DFT results

InAlSb2 (space group P-4m2), under biaxial strain of -1.5% in the (001) plane by MACE-MPA-0 (machine-learned potential) → energy relative to the unstrained cell 2.588 meV/atom, mean in-plane stress, positive in tension -0.852 GPa